Relaxed structures from a DFT study of interstitial Co in MgZn3Se4 (P-43m)

They can include metastable forms and reference structures, such as a clean host or a free molecule. Learned potentials proposed many of the starting structures, and made any amorphous part.

A periodic cell (1 Co, 6 Mg, 24 Se and 18 Zn atoms, charge -1), relaxed in DD-RSH-CAM:
49
Lattice="-5.7376 -5.7376 5.7376 -5.7376 5.7376 5.7376 -5.7376 0 -11.4751" pbc="T T T"
Se -7.272 1.499 -7.293
Se -9.918 -1.533 -7.143
Mg -5.79 0.088 -5.822
Zn -8.665 2.858 -5.812
Se -10.185 -4.226 -4.328
Se -7.27 -1.239 -4.324
Se -10.085 1.525 -4.324
Zn -5.86 -2.736 -2.999
Zn -11.559 -2.804 -2.924
Zn -2.897 0.016 -2.904
Zn -8.675 0.114 -2.887
Zn -5.761 2.789 -2.906
Zn -11.56 2.935 -2.95
Se -12.988 1.521 -1.603
Se -4.318 -1.461 -1.526
Se -10.066 -1.412 -1.51
Se -10.075 4.302 -1.496
Se -7.225 1.487 -1.436
Se -7.256 -4.27 -1.286
Mg -11.56 0.092 -0.119
Zn -8.635 2.934 -0.051
Zn -8.691 -2.742 0.019
Mg -5.749 0 -0.033
Zn -13.483 2.027 0.885
Se -10.017 -4.271 1.405
Se -12.928 -1.554 1.426
Se -7.167 -1.461 1.447
Se -1.531 -1.397 1.375
Se -9.899 1.41 1.428
Se -4.307 1.491 1.404
Se -7.228 4.262 1.467
Co -12.06 0.598 2.404
Zn -14.501 0.072 2.781
Zn -5.662 -2.779 2.909
Zn -8.513 0.005 2.86
Zn -2.991 -0.041 2.866
Zn -5.748 2.862 2.856
Se -7.243 -4.224 4.197
Se -10.079 -1.41 4.199
Se -7.176 1.473 4.295
Mg -5.805 -5.693 5.659
Zn -8.642 -2.84 5.677
Mg -5.666 -0.051 5.654
Zn -8.643 2.882 5.692
Mg -11.489 -0.013 5.792
Se -7.247 -1.41 7.108
Se -10.046 1.497 7.163
Zn -8.622 0.043 8.538
Se -10.041 -1.412 9.967

A periodic cell (1 Co, 6 Mg, 24 Se and 18 Zn atoms, charge -2, net moment 1 μB), relaxed in DD-RSH-CAM with forces of up to 0.11 eV/Å left:
49
Lattice="-5.7376 -5.7376 5.7376 -5.7376 5.7376 5.7376 -5.7376 0 -11.4751" pbc="T T T"
Se -7.258 1.515 -7.3
Se -9.927 -1.511 -7.172
Mg -5.716 0.117 -5.867
Zn -8.625 2.842 -5.762
Se -10.216 -4.21 -4.373
Se -7.325 -1.099 -4.431
Se -10.113 1.529 -4.327
Zn -11.556 -2.81 -2.945
Zn -5.917 -2.563 -2.947
Zn -8.694 0.128 -2.88
Zn -2.852 0.057 -2.921
Zn -5.76 2.789 -2.879
Zn -11.584 2.909 -2.926
Se -13.02 1.498 -1.596
Se -10.075 -1.426 -1.529
Se -4.258 -1.344 -1.484
Se -10.082 4.273 -1.549
Se -7.231 1.497 -1.434
Se -7.513 -4.608 -1.117
Mg -0.079 0.022 -0.069
Mg -11.59 0.068 -0.091
Zn -8.667 -2.782 -0.029
Mg -5.749 0.046 -0.012
Zn -8.672 2.935 -0.039
Zn -13.472 2.133 0.909
Se -9.812 1.249 1.307
Se -10.022 -4.244 1.437
Se -12.908 -1.554 1.45
Se -7.13 -1.506 1.407
Se -1.541 -1.422 1.381
Se -4.298 1.514 1.43
Se -7.223 4.214 1.512
Co -12.021 0.826 2.44
Zn -14.445 0.111 2.694
Zn -8.489 -0.044 2.825
Zn -5.639 -2.787 2.885
Zn -2.969 -0.026 2.86
Zn -5.748 2.847 2.909
Se -7.202 -4.207 4.199
Se -10.038 -1.44 4.211
Se -7.201 1.442 4.301
Zn -8.628 -2.848 5.678
Mg -5.671 -0.055 5.658
Zn -8.665 2.885 5.672
Mg -11.483 -0.087 5.799
Se -7.253 -1.405 7.108
Se -10.053 1.473 7.137
Zn -8.64 0.032 8.54
Se -10.028 -1.433 9.997

A periodic cell (1 Co, 6 Mg, 24 Se and 18 Zn atoms, charge -3), relaxed in DD-RSH-CAM:
49
Lattice="-5.7376 -5.7376 5.7376 -5.7376 5.7376 5.7376 -5.7376 0 -11.4751" pbc="T T T"
Se -7.286 1.551 -7.281
Se -9.933 -1.524 -7.181
Mg -11.347 -0.042 -5.776
Mg -5.768 0.125 -5.844
Zn -8.545 2.925 -5.672
Se -7.451 -1.021 -4.473
Se -10.407 -4.05 -4.434
Se -10.113 1.613 -4.305
Zn -6.114 -2.711 -3.108
Zn -11.614 -2.707 -2.882
Zn -2.863 -0.056 -2.936
Zn -8.703 0.197 -2.851
Zn -11.574 3.005 -2.918
Zn -5.659 2.683 -2.843
Se -4.367 -1.489 -1.607
Se -12.978 1.544 -1.617
Se -15.72 -1.412 -1.454
Se -10.046 -1.395 -1.492
Se -10.047 4.337 -1.513
Se -7.221 1.491 -1.366
Se -7.286 -4.446 -1.144
Mg -0.083 0.027 -0.079
Mg -11.584 0.094 -0.073
Zn -8.626 -2.814 -0.026
Mg -5.713 -0.026 -0.047
Zn -8.732 2.873 0.041
Zn -13.581 2.057 0.876
Se -9.955 -4.328 1.415
Se -7.118 -1.497 1.426
Se -1.576 -1.407 1.35
Se -4.273 1.479 1.405
Se -12.713 -1.634 1.505
Se -9.87 1.24 1.469
Se -7.172 4.172 1.497
Co -12.235 0.718 2.24
Zn -14.533 0.251 2.653
Zn -5.648 -2.814 2.874
Zn -8.449 -0.063 2.876
Zn -2.961 -0.02 2.879
Zn -5.686 2.836 2.913
Se -7.22 -4.271 4.158
Se -9.967 -1.505 4.248
Se -7.141 1.452 4.33
Zn -8.692 2.883 5.626
Zn -8.554 -2.885 5.697
Mg -11.454 -0.119 5.765
Se -7.27 -1.34 7.115
Se -10.05 1.472 7.127
Zn -8.634 0.094 8.548

A periodic cell (1 Co, 6 Mg, 24 Se and 18 Zn atoms, charge -3, net moment 2 μB), relaxed in DD-RSH-CAM with forces of up to 0.12 eV/Å left:
49
Lattice="-5.7376 -5.7376 5.7376 -5.7376 5.7376 5.7376 -5.7376 0 -11.4751" pbc="T T T"
Se -7.259 1.527 -7.349
Se -9.918 -1.543 -7.183
Mg -11.368 -0.085 -5.796
Mg -5.638 0.257 -5.819
Zn -8.628 2.833 -5.769
Zn -7.684 -3.409 -4.699
Se -7.517 -0.861 -4.69
Se -10.1 -4.312 -4.288
Se -10.177 1.589 -4.302
Zn -11.528 -2.825 -2.98
Zn -2.858 0.111 -2.99
Zn -5.764 2.787 -2.911
Zn -11.698 2.858 -2.855
Zn -8.754 0.135 -2.847
Zn -6.466 -2.023 -2.748
Se -4.158 -1.449 -1.644
Se -10.167 -1.407 -1.527
Se -13.076 1.456 -1.447
Se -7.271 1.542 -1.44
Se -10.209 4.173 -1.419
Zn -7.913 -2.349 -0.822
Mg -5.845 -0.197 -0.236
Mg -11.519 0.084 0.009
Zn -8.675 2.899 0.063
Se -4.364 1.373 1.306
Se -9.948 -4.116 1.42
Se -7.122 -1.575 1.449
Se -1.546 -1.437 1.388
Se -12.976 -1.473 1.458
Se -9.841 1.283 1.476
Se -7.173 4.188 1.543
Co -12.04 1.095 2.679
Zn -8.458 -0.128 2.83
Zn -3.004 -0.026 2.834
Zn -5.726 2.735 2.847
Zn -5.615 -2.829 2.874
Zn -14.529 -0.099 2.87
Se -7.14 -4.263 4.225
Se -10.01 -1.489 4.226
Se -4.301 4.243 4.216
Se -7.15 1.373 4.302
Se -13.372 0.903 4.77
Zn -8.62 2.863 5.614
Zn -8.633 -2.938 5.672
Mg -5.756 5.714 5.694
Mg -11.429 -0.156 5.81
Se -7.253 -1.446 7.079
Se -9.992 1.443 7.124
Zn -8.607 -0.013 8.571

A periodic cell (1 Co, 6 Mg, 24 Se and 18 Zn atoms, charge +4, net moment 5 μB), relaxed in DD-RSH-CAM with forces of up to 0.11 eV/Å left:
49
Lattice="-5.7376 -5.7376 5.7376 -5.7376 5.7376 5.7376 -5.7376 0 -11.4751" pbc="T T T"
Se -7.194 1.422 -7.236
Se -10.024 4.288 -7.184
Mg -5.732 -0.013 -5.753
Zn -8.603 -2.736 -5.738
Zn -8.604 2.709 -5.739
Se -10.023 -4.297 -4.298
Se -7.169 -1.438 -4.266
Se -10.019 1.416 -4.256
Zn -8.573 -0.017 -2.866
Zn -2.887 0.016 -2.901
Zn -11.388 2.918 -2.944
Zn -11.546 -2.818 -2.809
Zn -5.655 2.814 -2.803
Se -7.176 -4.251 -1.453
Se -9.968 -1.504 -1.495
Se -4.288 -1.445 -1.453
Se -7.207 1.478 -1.47
Se -12.919 1.448 -1.442
Se -10.014 4.258 -1.441
Zn -8.567 -2.871 0.001
Co -14.341 -0.005 -0.003
Mg -11.285 -0.007 0.006
Mg -5.74 0.025 0.002
Mg -0.179 -0.009 -0.002
Zn -8.569 2.879 -0.001
Se -10.024 -4.259 1.436
Se -12.918 -1.452 1.438
Se -7.209 -1.46 1.475
Se -9.959 1.504 1.497
Se -4.271 1.48 1.471
Se -7.21 4.307 1.47
Zn -5.817 2.812 2.804
Zn -11.467 2.87 2.845
Zn -5.734 -2.871 2.87
Zn -8.584 0.006 2.876
Zn -2.901 -0.029 2.855
Zn -14.326 -0.001 2.997
Se -7.261 -4.251 4.25
Se -10.018 -1.424 4.277
Se -4.306 -1.447 4.27
Se -7.196 1.469 4.297
Zn -8.638 -2.85 5.719
Mg -11.472 0.017 5.731
Mg -5.743 -0.006 5.736
Zn -8.631 2.857 5.705
Se -7.191 -1.487 7.167
Se -10.035 1.485 7.196
Se -7.25 4.221 7.229
Zn -8.606 -0.012 8.464

A periodic cell (1 Co, 6 Mg, 24 Se and 18 Zn atoms, charge -1, net moment 2 μB), relaxed in DD-RSH-CAM with forces of up to 0.13 eV/Å left:
49
Lattice="-5.7376 -5.7376 5.7376 -5.7376 5.7376 5.7376 -5.7376 0 -11.4751" pbc="T T T"
Se -7.271 1.506 -7.301
Se -9.924 -1.535 -7.154
Mg -11.394 -0.055 -5.815
Mg -5.784 0.109 -5.83
Zn -8.673 2.847 -5.815
Se -7.305 -1.181 -4.352
Se -10.192 -4.227 -4.318
Se -10.101 1.535 -4.319
Zn -5.886 -2.684 -3.044
Zn -11.579 2.939 -2.954
Zn -11.564 -2.792 -2.92
Zn -2.889 0.01 -2.906
Zn -8.693 0.136 -2.876
Zn -5.753 2.791 -2.896
Se -12.985 1.514 -1.602
Se -4.326 -1.462 -1.536
Se -10.064 -1.414 -1.499
Se -10.084 4.284 -1.486
Se -7.222 1.488 -1.436
Se -7.255 -4.303 -1.245
Mg -11.558 0.095 -0.103
Zn -8.69 -2.751 0.028
Mg -5.744 0.005 -0.034
Zn -8.623 2.926 -0.043
Zn -13.515 2.079 0.857
Se -10.016 -4.27 1.416
Se -12.939 -1.579 1.426
Se -7.155 -1.462 1.443
Se -1.54 -1.397 1.361
Se -4.3 1.483 1.409
Se -9.87 1.42 1.453
Se -7.216 4.254 1.476
Co -12.102 0.638 2.4
Zn -14.527 0.052 2.785
Zn -5.658 -2.792 2.896
Zn -8.495 -0.004 2.87
Zn -2.985 -0.045 2.864
Zn -5.739 2.853 2.86
Se -7.234 -4.235 4.19
Se -10.052 -1.429 4.208
Se -7.16 1.462 4.3
Mg -5.799 -5.697 5.658
Zn -8.626 -2.856 5.679
Zn -8.644 2.874 5.676
Mg -11.467 -0.042 5.8
Se -7.247 -1.408 7.103
Se -10.036 1.49 7.153
Zn -8.617 0.043 8.533
Se -10.035 -1.413 9.962

A periodic cell (1 Co, 6 Mg, 24 Se and 18 Zn atoms, charge +1, net moment 2 μB), relaxed in HSE06:
49
Lattice="-5.7376 -5.7376 5.7376 -5.7376 5.7376 5.7376 -5.7376 0 -11.4751" pbc="T T T"
Se -7.206 1.485 -7.216
Mg -5.704 0.041 -5.758
Zn -8.594 2.903 -5.744
Zn -8.498 -2.766 -5.638
Se -10.003 -4.281 -4.356
Se -10.004 1.49 -4.293
Se -7.144 -1.397 -4.231
Zn -11.458 -2.886 -2.888
Zn -8.612 0.041 -2.861
Zn -2.844 -0.005 -2.889
Zn -11.457 2.867 -2.864
Se -7.203 -4.265 -1.491
Se -10.015 -1.462 -1.503
Se -4.248 -1.452 -1.463
Co -15.694 1.513 -1.512
Se -12.97 1.463 -1.474
Se -7.201 1.495 -1.477
Se -10.005 4.29 -1.491
Zn -8.624 -2.875 -0.04
Mg -11.474 -0.014 -0.005
Mg -5.715 0.041 -0.029
Zn -8.612 2.88 -0.017
Se -7.246 -1.406 1.4
Se -10.019 1.481 1.444
Se -7.205 4.273 1.447
Se -9.98 -4.258 1.473
Se -12.929 -1.473 1.463
Se -1.529 -1.525 1.525
Se -4.259 1.486 1.47
Zn -5.841 -2.775 2.762
Zn -14.325 -0.006 2.837
Zn -5.742 2.899 2.847
Zn -11.462 -2.863 2.862
Zn -8.627 0.032 2.862
Zn -2.874 0.02 2.874
Zn -11.445 2.87 2.881
Se -7.127 -4.283 4.267
Se -9.993 -1.456 4.265
Se -4.268 -1.502 4.261
Se -7.193 1.481 4.255
Zn -8.608 -2.886 5.701
Mg -11.487 -0.006 5.722
Mg -5.716 0.024 5.708
Zn -8.61 2.857 5.718
Mg -5.836 5.636 5.833
Se -7.154 -1.506 7.136
Se -10.014 1.461 7.225
Zn -8.515 -0.099 8.505
Se -10.016 -1.394 10.007

A periodic cell (6 Mg, 24 Se and 18 Zn atoms), relaxed in DD-RSH-CAM with forces of up to 0.16 eV/Å left:
48
Lattice="-5.7376 -5.7376 5.7376 -5.7376 5.7376 5.7376 -5.7376 0 -11.4751" pbc="T T T"
Se -7.19 1.485 -7.225
Zn -8.604 -2.835 -5.77
Mg -5.721 0.032 -5.765
Zn -8.6 2.896 -5.773
Se -10.008 -4.25 -4.314
Se -7.174 -1.445 -4.299
Se -10.013 1.494 -4.313
Zn -11.47 -2.85 -2.901
Zn -8.593 0.034 -2.918
Zn -2.865 0.035 -2.914
Zn -11.474 2.896 -2.898
Se -7.192 -4.275 -1.492
Se -10.013 -1.415 -1.512
Se -4.274 -1.431 -1.502
Se -12.932 1.487 -1.49
Se -7.184 1.488 -1.503
Se -10.014 4.305 -1.49
Zn -8.589 -2.8 -0.044
Mg -11.471 0.031 -0.033
Mg -5.717 0.04 -0.039
Zn -8.592 2.899 -0.044
Se -9.992 -4.235 1.409
Se -12.928 -1.433 1.423
Se -7.169 -1.412 1.428
Se -1.456 -1.432 1.429
Se -10.005 1.492 1.418
Se -4.265 1.496 1.433
Se -7.19 4.306 1.423
Zn -11.457 -2.845 2.825
Zn -5.727 -2.848 2.833
Zn -14.343 0.018 2.83
Zn -8.6 0.032 2.834
Zn -2.862 0.028 2.841
Zn -11.467 2.873 2.847
Zn -5.733 2.9 2.837
Se -7.189 -4.249 4.243
Se -10.002 -1.432 4.246
Se -4.28 -1.427 4.246
Se -7.191 1.489 4.245
Mg -5.736 -5.709 5.707
Zn -8.592 -2.84 5.705
Mg -11.46 0.021 5.708
Mg -5.737 0.031 5.71
Zn -8.601 2.902 5.7
Se -7.19 -1.432 7.17
Se -10.002 1.486 7.16
Zn -8.603 0.026 8.576
Se -10.01 -1.431 9.987
